Formula & Space group & Case & Theory & Remark & Substitution energy [eV] \\
\hline
PtSrBa & No. 216 & $\mathrm{Co_{Pt}}$ center, substituted fraction x = 1/8 & mBEEF & doubtful: it includes the strain energy of another functional's geometry & 3.55 \\
Sn$_2$BaO$_3$ & No. 29 & $\mathrm{N_{O}}$ center (site 2 of 3), substituted fraction x = 1/12 & PBEsol & - & 4.07 \\